{"formula": "GeNiZr", "sg": "Pnma", "xc": "DFT (PBE)", "calculated gap between filled and empty bands at the mesh's k-points, which can be wider than the band gap (0 if under 0.1 eV) [eV]": 0.00}
{"formula": "NaO4SiV", "sg": "Cmcm", "xc": "DFT (r2SCAN)", "calculated gap between filled and empty bands at the mesh's k-points, which can be wider than the band gap (0 if under 0.1 eV) [eV]": 0.92}
{"formula": "AuCoF7Sn", "sg": "Cmcm", "xc": "DFT (r2SCAN)", "calculated gap between filled and empty bands at the mesh's k-points, which can be wider than the band gap (0 if under 0.1 eV) [eV]": 0.11}
{"formula": "CrO18Rb2W5", "sg": "Cmmm", "xc": "PBE+U", "calculated gap between filled and empty bands at the mesh's k-points, which can be wider than the band gap (0 if under 0.1 eV) [eV]": 0.17}